First-principles data

Hg2AsBr (P3m1) by GGA-PBE → density of states within about 0.2 eV of the Fermi energy 0.149 states/eV per atom
TiVGe4 (F222) by r²SCAN → density of states within about 0.2 eV of the Fermi energy 0.424 states/eV per atom
LaRh2InSb (I4mm) by GGA-PBE → density of states within about 0.2 eV of the Fermi energy 0.774 states/eV per atom
RuCo2Si6 (Immm), under 2.5 GPa by GGA-PBEsol → density of states within about 0.2 eV of the Fermi energy 0.435 states/eV per atom